Simulation summary

Calculations on Zn4SnSiO8 (F-43m) with r²SCAN yield an atomic volume of 11 Å³/atom.

Calculations on LaIn2BiTe4 (P2/m) with BEEF-vdW yield a bulk modulus K of 25 GPa.